formula  symmetry  functional  result
Na3ReBr2Cl6  C2/m  HSE  calculated direct gap E_g^dir 0.79 eV
F₈Pb₂U  I4/mmm  r²SCAN+U  U local moment 1.71 μ_B
Hf₃Ni₁₂Sc  P4/mmm  r²SCAN  lightness in the CIE L*a*b* color space 83; CIELAB red-green coordinate a* -1; CIE 1976 b* coordinate 4; CIE 1976 a,b chroma 4
AlCCrY₂  P4/mmm  r²SCAN  magnetic moment 0.00 μB per atom
Ga₂In₃Sr₃  Cmcm  r²SCAN  abs. cross section per particle volume (small sphere in water, 400–700 nm) 13 μm²/μm³; abs. cross section per particle volume (small sphere in water, 700–1350 nm) 4.1 μm²/μm³
B₄NiZr  Pbam  r²SCAN  Zr 4d partial density of states at the Fermi level per eV per Zr atom 0.34; Ni 3d partial density of states at the Fermi level per eV per Ni atom 0.69; B 2p partial density of states at the Fermi level per eV per B atom 0.15
MoCrP2  Imm2  r²SCAN  main component V_zz of the EFG tensor at Mo -0.83 ×10²¹ V/m²; EFG asymmetry (Mo) 0.34; size of the Mo NMR quadrupolar coupling C_Q 0.442 MHz; highest Mo NQR frequency 0.130 MHz; main component V_zz of the EFG tensor at Cr 1.40 ×10²¹ V/m²; EFG asymmetry (Cr) 0.34
Y2Sc4S9  P-3c1  r²SCAN shifted to the HSE06 gap  long-wavelength index of refraction 2.51; high-frequency relative permittivity 6.30; n at 589 nm 2.70; long-wavelength refractive-index anisotropy 0.005; Δn at 589 nm 0.002; Abbe number 9.3
GaInLa₂Pd₄  P3̄m1  r²SCAN  worst-axis ρ_0λ 32.1 ×10⁻¹⁶ Ω m²
Li2CeCl6  P-31c  r²SCAN+rVV10  E(VB) − E(VB−1) 0.00 eV
NbO₈Ti₃  P2/m  r²SCAN+U  μ_0M 0.047 T; P(E_F) 77 %
C₃Hf₂V₂  C2/m  r²SCAN  unscreened free-carrier plasma energy ħω_p 3.30 eV; smallest principal value of unscreened ħω_p 2.61 eV; lowest volume plasmon energy E_p 21.81 eV; quasi-static Q_LSPR (−ε_1/ε_2) at 633 nm 0.01; percentage of solar radiation absorbed by an opaque slab 48 %; visible light transmission (VLT) through a 10 nm film 30 %